HSE06 hybrid DFT predicts that Cu2 Ge1 Mg1 Se4 in I-4 (carriers: holes) has a hole mass in HSE06, in the lightest direction of 0.79 mₑ, a hole mass in HSE06, in the heaviest direction of 0.90 mₑ, an assured density-of-states mass of the holes in HSE06 of 1.00 mₑ, a complexity factor of the holes in HSE06 of 1.2, an assured complexity factor of the holes in HSE06 of 1.2 and a least vertical distance from the holes' band to the next, near its edge, in HSE06 of 0.02 eV.
HSE06 hybrid DFT predicts that In1 Mg4 Sb1 Te4 in Imm2 (carriers: holes) has a hole mass in HSE06, in the lightest direction of 0.20 mₑ, a hole mass in HSE06, in the heaviest direction of 12.18 mₑ, an assured density-of-states mass of the holes in HSE06 of 0.94 mₑ, a complexity factor of the holes in HSE06 of 2.4, an assured complexity factor of the holes in HSE06 of 2.4 and a least vertical distance from the holes' band to the next, near its edge, in HSE06 of 0.11 eV.
HSE06 hybrid DFT gives Al2 Cd1 Te4 in Pmn2₁ (carriers: holes) a hole mass in HSE06, in the lightest direction of 0.23 mₑ, a hole mass in HSE06, in the heaviest direction of 1.15 mₑ, an assured density-of-states mass of the holes in HSE06 of 0.52 mₑ, a complexity factor of the holes in HSE06 of 1.1, an assured complexity factor of the holes in HSE06 of 1.1 and a least vertical distance from the holes' band to the next, near its edge, in HSE06 of 0.24 eV.